At the PBEsol level, the band of the rock of NH2 bonded to Si (2 modes per cell) at the reacting site before the step N-H* + SiMe3Cl → N-SiMe3* + HCl on β-Si3N4(0001) with 6.0 NH2/nm² and 6.0 NH/nm² (1.5 nm² cell) (remark: not checked against measurements) shows an infrared band strength per cell for out-of-plane polarisation of 1.4 km/mol. According to PBEsol, the band of the Si-O stretch of OH bonded to Si (mixed with the bend of OH bonded to Si; motion of the slab's own bonds; the higher in wavenumber of 2 such; 2 modes per cell) at the reacting site after the step O-Ru(C5H5)* + H2O + H2O → O-Ru(OH)* + CpH + H2O (earlier: RuCp2 binds at O-H and loses Cp as CpH) on hydroxylated α-cristobalite SiO2(101) (single silanols, 4.9 OH/nm²) (1.6 nm² cell) (remark: not checked against measurements; the product may have lower forms) has an infrared band strength per cell for out-of-plane polarisation of 70 km/mol. At the rev-vdW-DF2 level, the band of the rock of CH3 bonded to N (mixed with the antisymmetric deformation of CH3 bonded to N; the highest in wavenumber of 3 such; one mode per cell) at the reacting site after the step SiMe3(NMe2) → SiMe3* + NMe2* on bare Si(100), with buckled dimers (p(2×2)) (1.2 nm² cell) (remark: not checked against measurements; the product may have lower forms) shows an infrared band strength per cell for out-of-plane polarisation of 7.4 km/mol. At the r2SCAN+rVV10 level, the band of the O-H stretch of weakly hydrogen-bonded OH bonded to two Hf (one mode per cell) at the reacting site before the step O-H* + O-HfCl3* → (O)2HfCl2* + HCl (earlier: HfCl4 binds at O-H and loses Cl as HCl; one surface proton had also moved) on hydroxylated monoclinic HfO2(001) slab carrying 7.6 bridging OH groups per square nanometer (1.1 nm² cell) (remark: not checked against measurements) shows an infrared band strength per cell for out-of-plane polarisation of 39 km/mol.